DFT results

| formula | method | remark | result |
|---|---|---|---|
| free-standing hexagonal BN monolayer with one N atom replaced by Bi | r2SCAN+rVV10 | - | most stable charge with Fermi level in mid gap 0.00 e |
| Pd adatom on a freestanding 2H-WSe2 monolayer | dielectric-dependent range-separated hybrid r2SCAN | - | most stable charge with Fermi level in mid gap 0.00 e; only stable charge 0.00 e |
| H on S's site in free-standing monolayer GaS | r2SCAN+rVV10 | - | most stable charge with Fermi level in mid gap 0.00 e |
| GaTe (monolayer, free-standing), defect: V_Ga | r2SCAN+rVV10 | a further charge may be stable | most stable charge with Fermi level in mid gap -1 e |
| Pt_S defect in a free-standing 2H-MoS2 monolayer | dielectric-dependent range-separated hybrid r2SCAN | a charge is only barely stable | most stable charge with Fermi level in mid gap 0.00 e; highest stable charge 1 e; lowest stable charge -1 e |
| Hf on Mo's site beside a vacancy of Se in free-standing monolayer 2H-MoSe2 | HSE06 | - | most stable charge with Fermi level in mid gap -1 e; highest stable charge 0.00 e; lowest stable charge -2 e |
| Cl_S–V_S complex with the vacancy across the layer in free-standing monolayer 2H-WS2 | HSE06 | - | most stable charge with Fermi level in mid gap 0.00 e; highest stable charge 1 e; lowest stable charge -1 e |
| vacancy of Se in free-standing monolayer PdSe2 (pentagonal) | r2SCAN+rVV10 | - | most stable charge with Fermi level in mid gap 0.00 e |
| N_P substitutional impurity in free-standing 2D black phosphorus (phosphorene) | rev-vdW-DF2 | - | most stable charge with Fermi level in mid gap 0.00 e |
| Co_Pt in free-standing monolayer 1T-PtS2 | HSE06 | - | most stable charge with Fermi level in mid gap -1 e; highest stable charge 0.00 e; lowest stable charge -1 e |
| Zr on Mo's site beside a vacancy of Te in free-standing monolayer 2H-MoTe2 | rev-vdW-DF2 | - | most stable charge with Fermi level in mid gap -1 e |
| freestanding InSe monolayer with one Se atom replaced by CO | HSE06 | a charge is only barely stable | most stable charge with Fermi level in mid gap 0.00 e; highest stable charge 2 e; lowest stable charge 0.00 e |
| O on an inner site of N in free-standing monolayer MoSi2N4 | rev-vdW-DF2 | - | most stable charge with Fermi level in mid gap 1 e |
| V_Se–V_Se (adjacent, opposite faces) in free-standing 1T-PtSe2 monolayer | dielectric-dependent range-separated hybrid r2SCAN | - | most stable charge with Fermi level in mid gap 0.00 e; highest stable charge 1 e; lowest stable charge -1 e |
| adatom of Se on the Se face on free-standing monolayer MoSSe (Janus 2H) | r2SCAN+rVV10 | - | most stable charge with Fermi level in mid gap 0.00 e |
| Ge-for-Sn substitution in suspended single-layer SnSe with puckered (phosphorene-like) structure | rev-vdW-DF2 | - | most stable charge with Fermi level in mid gap 0.00 e |
| N on O's site in free-standing monolayer BiOCl | r2SCAN+rVV10 | a further charge may be stable | most stable charge with Fermi level in mid gap -1 e |
| W adatom adsorbed above the outer Se atomic plane of free-standing monolayer Janus 2H-WSSe | rev-vdW-DF2 | - | most stable charge with Fermi level in mid gap 0.00 e |
| P_S in free-standing monolayer penta-PdS2 | rev-vdW-DF2 | - | most stable charge with Fermi level in mid gap 0.00 e |
| Te-for-Se substitution in a freestanding monolayer of GaSe | HSE06 | - | most stable charge with Fermi level in mid gap 0.00 e; only stable charge 0.00 e |
| Cl on As's site in free-standing monolayer arsenene (buckled honeycomb) | r2SCAN+rVV10 | - | most stable charge with Fermi level in mid gap 0.00 e |
| P on Te's site in free-standing monolayer 2H-WTe2 | r2SCAN+rVV10 | - | most stable charge with Fermi level in mid gap -1 e |
| C on S's site in free-standing monolayer SnS (puckered) | dielectric-dependent range-separated hybrid r2SCAN | a further charge may be stable | most stable charge with Fermi level in mid gap 0.00 e; highest stable charge 2 e; lowest stable charge -2 e |
| a vacancy of Sn beside a vacancy of S in free-standing monolayer 1T-SnS2 | r2SCAN+rVV10 | a further charge may be stable | most stable charge with Fermi level in mid gap 0.00 e |
| F on Se's site in free-standing monolayer 1T-SnSe2 | rev-vdW-DF2 | - | most stable charge with Fermi level in mid gap 1 e |
| C_S in free-standing monolayer 1T-ZrS2 | dielectric-dependent range-separated hybrid r2SCAN | a charge is only barely stable | most stable charge with Fermi level in mid gap 0.00 e; highest stable charge 2 e; lowest stable charge -2 e |